Within PW91, Hf substituting for Ti in TiAg3 (Pm-3m) (12.5% Hf) is found to have a density of states within about 0.4 eV of the Fermi level of 1.127 states/eV per atom, a spin polarisation near the Fermi level of 43.34 %, a net spin moment of the cell of 15.67 μB and a largest spin moment on one atom of 1.464 μB.
Within r2SCAN meta-GGA, Y substituting for Zr in AuBe5-type ZrNi5 (F-43m) (1 in 4) (remark: doubtful) is found to have a density of states within about 0.4 eV of the Fermi level of 0.915 states/eV per atom, a spin polarisation near the Fermi level of -51.60 % and a net spin moment of the cell of 6.868 μB.
Within r2SCAN meta-GGA, a Si_Al center (next to 8 Al and 4 Ta) in Ta₃Al₅ (P4/mmm, No. 123) (dopant: Si, 10%) is found to have a density of states within about 0.4 eV of the Fermi level of 0.423 states/eV per atom.
ordered TiSi₀.₈₇₅Ge₀.₁₂₅ (C2/m, No. 12) was studied in DFT (PBEsol), where its density of states within about 0.4 eV of the Fermi level equals 0.598 states/eV per atom.
Within TPSS, TiNbRu₂ (P4/mmm, No. 123) (with +1% equibiaxial strain applied parallel to (001)) (remark: doubtful) is found to have a density of states within about 0.4 eV of the Fermi level of 0.794 states/eV per atom.
CaP₃ (C2/m, No. 12) was studied in DFT (PBEsol), where its density of states within about 0.4 eV of the Fermi level equals 0.079 states/eV per atom.
Within DFT-LDA, a Ga_Sn center (next to 4 Si) in SnGeSi (P3m1, No. 156) (substitution level 1/8) is found to have a density of states within about 0.4 eV of the Fermi level of 0.130 states/eV per atom.
Within r2SCAN+D3(BJ)-ATM+SOC, Hf₂Ti₃CN₄ (R3̄m, No. 166) is found to have a density of states within about 0.4 eV of the Fermi level of 0.353 states/eV per atom.
NbMo₃S₇Se (P3m1, No. 156) was studied in PBE+D3(BJ), where its density of states within about 0.4 eV of the Fermi level equals 0.190 states/eV per atom.
A Co_Mn center in MnFe₃ (Cmmm, No. 65) (dopant: Co, 25%) was studied in DFT-LDA (remark: doubtful), where its density of states within about 0.4 eV of the Fermi level equals 1.093 states/eV per atom, its spin polarisation near the Fermi level equals 26.77 %, its net spin moment of the cell equals 31.11 μB and its largest spin moment on one atom equals 2.292 μB.
ordered GaP₀.₅Sb₀.₅ (P3m1, No. 156) was studied in r2SCAN meta-GGA, where its density of states within about 0.4 eV of the Fermi level equals 0.043 states/eV per atom.
Within r2SCAN meta-GGA, Cu substituting for Ni (next to 4 Mn and 8 Ni) in Mn2PtNi5 (P4/mmm) (10% Cu) is found to have a density of states within about 0.4 eV of the Fermi level of 0.629 states/eV per atom, a spin polarisation near the Fermi level of -30.67 %, a net spin moment of the cell of 21.34 μB and a largest spin moment on one atom of 3.758 μB.